{"compound": "corundum-type Mg4Ta2O9", "space_group": "P-3c1", "method": "BLYP", "highest phonon at Γ with LO-TO splitting [cm⁻¹]": 776}